Calculated properties

At the PET-OMAD-S (machine-learned potential) level, ordered Cs1.5K0.5Te (space group P-4m2, tetragonal) shows a formation energy of -1.01 eV/atom.

At the DFT-PBEsol level, Zr6Cr3CuIr2 (space group Cmmm, orthorhombic) shows a formation energy of -0.26 eV/atom.

According to MACE-MPA-0 (machine-learned potential), Ge4SnSi2C (space group Pm, monoclinic) (remark: doubtful: it relaxed to a cell whose proportions differ from the given one's by over 8%) has a formation energy of 0.28 eV/atom.

At the rVV10 level, ordered Hf0.2Ti0.8S0.8Se1.2 (space group P3m1, trigonal) shows a formation energy of -1.25 eV/atom.

At the DFT-PBEsol level, Ta2NbHfN4 (space group Pmm2, orthorhombic) shows a formation energy of -1.37 eV/atom.

According to r2SCAN+D3(BJ), Cs2K2OI2 (space group I4/mmm, tetragonal) has a formation energy of -1.68 eV/atom.

According to DFT (LDA), Fe3GaSi2 (space group P6/mmm, hexagonal) (remark: doubtful: it includes the strain energy of another functional's geometry) has a formation energy of -0.42 eV/atom.

At the DFT-PBEsol level, ordered In0.5Ga0.5Bi (space group Pmm2, orthorhombic) shows a formation energy of 0.06 eV/atom.